First-principles data

* HgZnTe2 in P3m1, neutral O interstitial, 36-atom cell, from the pure elements: GGA-PBE defect formation enthalpy ΔHf -0.63 eV
* ordered Mg0.25Cd0.75Te in P3m1, trigonal, neutral Cd-on-Mg antisite defect, 32-atom cell, from the pure elements: PET-OMat-S (machine-learned potential) defect formation enthalpy ΔHf 0.84 eV
* WMoS4, neutral Mo-on-W antisite in a sheet, 36-atom cell, from the pure elements: MACE-MPA-0 (machine-learned potential) defect formation enthalpy ΔHf -0.10 eV
* ZnMg2O3 in P-3m1, trigonal, neutral O-site vacancy (next to 3 Mg and 3 Zn), 24-atom cell, from the pure elements: r2SCAN+D3(BJ)-ATM defect formation enthalpy ΔHf 5.88 eV
* Al12W2NbTi in I4/mmm, tetragonal, neutral Nb-on-W antisite defect, 32-atom cell, from the pure elements: GGA-PBEsol defect formation enthalpy ΔHf -1.23 eV
* ordered Cd0.25Hg0.25Zn0.5S in Cm, monoclinic, neutral Hg-on-Cd antisite defect, under +1% of biaxial strain in the (10-10) plane, 32-atom cell, from the pure elements: GGA-PBE (remark: doubtful: it includes the strain energy of another functional's geometry) defect formation enthalpy ΔHf 0.76 eV
* silicon(IV) oxide in P6322, hexagonal, neutral O-site vacancy (site 2 of 2), 36-atom cell, Si-rich: GGA-PBEsol defect formation enthalpy ΔHf 1.08 eV
* HfNbAlC in P-3m1, neutral C vacancy (next to 6 Nb), 32-atom cell, from the pure elements: r²SCAN defect formation enthalpy ΔHf 3.30 eV
* tetragonal silver gallium disulfide, neutral Ag-site vacancy, 32-atom cell, from the pure elements: RPBE (remark: doubtful: it includes the strain energy of another functional's geometry) defect formation enthalpy ΔHf 0.50 eV
* InLiCs2Br6 in Fm-3m, cubic, neutral H interstitial, 30-atom cell, from the pure elements: GGA-PBEsol (remark: doubtful: it includes the strain energy of another functional's geometry) defect formation enthalpy ΔHf 1.06 eV
* Ni3Fe2 in R-3m, rhombohedral, neutral Ni-site vacancy (next to 12 Ni), 35-atom cell, Ni-rich: MACE-MPA-0 (machine-learned potential) defect formation enthalpy ΔHf 1.66 eV
* ZrSiC2 in P3m1, trigonal, neutral C-site vacancy (next to 4 Zr), 32-atom cell, from the pure elements: GGA-PBE defect formation enthalpy ΔHf 1.37 eV
* Cd3S2Se in P3m1, trigonal, neutral Ne interstitial, 54-atom cell, from the pure elements: PET-OMat-S (machine-learned potential) defect formation enthalpy ΔHf 1.18 eV
* NiFeBa4O8 in Pc, monoclinic, neutral O-site vacancy (site 8 of 8), 28-atom cell, from the pure elements: r2SCAN+rVV10 (remark: doubtful: it includes the strain energy of another functional's geometry) defect formation enthalpy ΔHf 1.56 eV
* ordered NbAs0.25P0.75 in Pmm2, orthorhombic, neutral P-site vacancy (site 3 of 3), 32-atom cell, from the pure elements: GGA-PBEsol defect formation enthalpy ΔHf 4.49 eV
* VSiC2 in P3m1, neutral V vacancy (site 1 of 2), 32-atom cell, from the pure elements: SevenNet-l3i5 (machine-learned potential) defect formation enthalpy ΔHf 3.88 eV
* GaCu2ScO4 in P-3m1, trigonal, neutral Ga-site vacancy, 32-atom cell, from the pure elements: r²SCAN defect formation enthalpy ΔHf 6.90 eV
* LiO in P-62m, neutral Li vacancy (site 2 of 2), 36-atom cell, Li-rich: GGA-PBEsol defect formation enthalpy ΔHf 3.25 eV
* ordered Ga0.5Al1.5O3 in R3, rhombohedral, neutral Al-site vacancy (site 2 of 3), 40-atom cell, from the pure elements: MACE-MPA-0 (machine-learned potential) defect formation enthalpy ΔHf 11.81 eV
* SiSn in F-43m, neutral Sn vacancy, 32-atom cell, Sn-rich: PET-OMat-S (machine-learned potential) defect formation enthalpy ΔHf 3.19 eV
* ordered Hf0.6Zr0.4N in Immm, orthorhombic, neutral N-site vacancy (site 2 of 3), 30-atom cell, from the pure elements: MACE-MPA-0 (machine-learned potential) defect formation enthalpy ΔHf 3.15 eV
* ordered Ga0.2Al0.8Sb in Cm, monoclinic, neutral Ga self-interstitial, 30-atom cell, from the pure elements: MACE-MPA-0 (machine-learned potential) defect formation enthalpy ΔHf 1.18 eV
* InTe in R3m, neutral Te vacancy (site 2 of 2), under +1.2% of biaxial strain in the (0001) plane, 28-atom cell, In-rich: SCAN (remark: doubtful: it includes the strain energy of another functional's geometry) defect formation enthalpy ΔHf 1.37 eV
* Ta2HfMgO8 in P2, monoclinic, neutral Ta-site vacancy (site 1 of 2), 24-atom cell, from the pure elements: GGA-PBEsol (remark: doubtful: it includes the strain energy of another functional's geometry) defect formation enthalpy ΔHf 18.13 eV